DFT results

formula	symmetry	system	functional	result
La2ZnSnO6	P4/mmm	-	MACE-MPA-0+D3(BJ) (machine-learned potential)	E_f -2.6 eV per atom
tetragonal BaSrHf2O6	P4/mmm, no. 123	uniaxial strain ∥ [110]: +1%	PBE	volume 15 A^3/atom
L21 Cu2CoSn	-	pressure: 4 GPa	r²SCAN	dilatation ΔV/V -2.652 %
2H-GaP	-	uniaxial strain ∥ [1-100]: +0.5%	PBEsol	lowest zone-center optical phonon frequency (negative if imaginary) 73.47 cm^-1
LiFe6SnGe3	R3m	-0.8% biaxial strain in the (0001) plane	PBEsol	cell length a 5.013 Å; unit-cell edge length c 19.55 Å; theoretical density 7.946 g/cm3; ⟨dNN⟩ 2.439 Å; smallest first-neighbour distance of iron 2.420 Å; maximum distance from Fe to its first-shell neighbors 3.097 Å
trigonal In2GaP3	P3m1, no. 156	using the In2GaAs3 cell parameters	PET-OMAD-S (machine-learned potential)	Hill-averaged shear modulus GH 31.36 GPa; Hill-averaged Young's modulus 74.27 GPa; C11 84.74 GPa; C12 18.92 GPa; C13 12.78 GPa; C33 94.16 GPa
monoclinic YSc4InN6	C2/m, no. 12	-	GW (G₀W₀@PBE)	computed energy gap 1.7 eV
monoclinic CdCu3O4	Pm, no. 6	-	revTPSS	D(E) averaged from about 0.2 eV below to about 0.2 eV above EF 0.694 states/eV per atom